Calculated properties

monoclinic GaCd2AgS4 (No. 8), (010) face by r²SCAN → ionisation energy 5.9 eV